Computed values

Formula & Symmetry & Method & Result \\
\hline
Na4Al3Ge3O12Br sodalite & - & r2SCAN shifted to the HSE06 gap & onset of direct absorption at 10 per μm 6.65 eV; direct absorption at 589 nm 0.00 per μm; efficiency of an ideal solar cell 0.5 μm thick by direct absorption 0.0 % \\
Nb4V2Mo3 & P-3m1 & r2SCAN meta-GGA & states at the Fermi level 0.90 per eV per atom \\
BaSbO2I & Cmcm & r2SCAN+rVV10 & volume 24.2 Å³/atom \\
Sc2Co5SnB2 & P4/mbm & r2SCAN meta-GGA & electrons per atom (filled shells, Sn 5p) 3.0; band centre from the Fermi level (filled shells, Sn 5p) -4.12 eV; electrons per atom (filled shells, B 2p) 2.7; band centre from the Fermi level (filled shells, B 2p) -4.16 eV \\
K2SnAs2 & Ibam & r2SCAN+rVV10 & formation energy -0.53 eV/atom \\
BaGdAgSeS2 & Cmcm & r2SCAN+rVV10 & energy above hull 27 meV/atom; cohesive energy 4.94 eV/atom; density 5.91 g/cm³ \\
YMnTeO6 & C2/c & r2SCAN+U & bulk over shear modulus 2.15; longitudinal sound speed 6.70 km/s; transverse sound speed 3.59 km/s; mean sound speed 4.01 km/s; Debye temperature 515 K; minimum lattice thermal conductivity 1.4 W/(m K) \\
LaCoC & P21/c & r2SCAN meta-GGA & volume 15.6 Å³/atom \\